First-principles data

At the GGA-PBEsol level, Ga2NbSbO8 in Cm (on the lattice of Al2NbSbO8) shows an electron effective mass m* of 0.47 m_0.

At the PBE+D3(BJ) level, WNbS4 in #187 (-1% biaxial strain in the (0001) plane) shows a DOS near EF (about ±0.2 eV) of 0.412 states/eV per atom, a strain energy Es of 3.427 meV/atom and a ⟨σ∥⟩ (tension positive) of -2.829 GPa.

At the GGA-PBEsol level, GeSi3 in #44 shows a lattice constant a of 3.874 Å, a lattice parameter b of 12.79 Å, a lattice constant c of 6.701 Å, a density ρ of 3.140 g/cm³, an avg. NN distance rNN of 2.366 Å and a shortest Ge–neighbor distance in the first coordination shell of 2.388 Å.

At the GGA-PBE level, TiNb2Mo5 in #8 (-2.4% biaxial strain in the (001) plane) shows an atomic volume of 15.9 A^3/atom.